{"formula": "Bi5SbTe9", "sg": "P3m1, #156", "case": "Zr incorporated on the Bi sublattice (site 4 of 5), 1 of 15 replaced", "xc": "PET-OMat-S+D3(BJ) (machine-learned potential)", "substitution energy [eV]": -1.1}
{"formula": "InAlSbAs", "sg": "P3m1", "case": "(11-20) surface, 17.3 Å film", "xc": "DFT-r2SCAN", "ionization energy [eV]": 5.1}
{"formula": "ordered Ta0.5Nb0.5W2", "sg": "P-3m1, #164", "case": "(11-20) surface plane, 9.0 Å slab", "xc": "DFT-HSE06", "work function [eV]": 4.7}
{"formula": "intermetallic Fe2Ir", "sg": "C2/m, #12", "xc": "DFT-PBEsol", "remark": "doubtful: it relaxed to a cell whose proportions differ from the given one's by over 8%", "volume [Å³ per atom]": 12}
{"formula": "Sc2Se3", "case": "Pb substituting for Sc in a sheet, 1 in 14", "xc": "DFT-HSE06", "remark": "doubtful", "electron affinity [eV]": 6.0}
{"formula": "iridium zinc germanide IrZn2Ge", "sg": "P6_3/mmc, #194", "case": "(0001) surface plane, 12.3 Å slab", "xc": "v2-sregTM", "density of states within about 0.2 eV of the Fermi level [states/eV per atom]": 0.205}
{"formula": "Sr2Pd4As3Sb", "sg": "P-4m2", "case": "neutral Sr vacancy, 30-atom cell", "xc": "mBEEF", "density of states within about 0.4 eV of the Fermi level [states/eV per atom]": 0.503}
{"formula": "gallium aluminum selenide GaAl2Se3", "sg": "C2/m, #12", "xc": "HSE06+D3", "mean distance to the nearest neighbour [Å]": 2.431, "mean distance from Ga to its 4 nearest neighbours [Å]": 2.476}
{"formula": "nickel aluminum telluride Ni6AlTe2", "sg": "Cm, #8", "xc": "DFT-PBEsol", "density of states within about 0.4 eV of the Fermi level [states/eV per atom]": 0.766}
{"formula": "WSnS2Te2", "sg": "P1, #1", "case": "Se incorporated on the S sublattice (site 1 of 4), 1 of 8 replaced", "xc": "DFT (LDA)", "remark": "doubtful: it includes the strain energy of another functional's geometry", "substitution energy [eV]": 0.4}
{"formula": "AgZnPS4", "sg": "I-4, #82", "xc": "DFT-PBEsol", "static dielectric constant": 9}
{"formula": "lanthanum gold arsenide La3Au2As4", "sg": "C2/m, #12", "case": "(110) surface plane, 7.9 Å slab", "xc": "r2SCAN+rVV10", "remark": "doubtful: it includes the strain energy of another functional's geometry", "surface energy [J/m²]": 1.0}
{"formula": "Ba2Mg2Ga", "sg": "C2/c", "case": "(001) surface, 11.2 Å film", "xc": "DFT-HSE06", "work function [eV]": 2.7}
{"formula": "GaAlSSe2", "sg": "Cc, #9", "case": "(010) surface plane, 11.5 Å slab", "xc": "PBEsol+D3(BJ)", "electron affinity [eV]": 3.7}
{"formula": "Mg2Cd2ZnTe5", "sg": "I-4m2", "case": "neutral Zn vacancy, 50-atom cell", "xc": "mBEEF", "remark": "doubtful", "net spin moment of the cell [μB]": 1.917}
{"formula": "intermetallic CaRhAl11", "sg": "P-1, #2", "case": "neutral missing Al atom (next to 9 Al, 2 Ca and 1 Rh), 26-atom supercell, referenced to the pure elements", "xc": "DFT-r2SCAN", "formation energy [eV]": 0.6}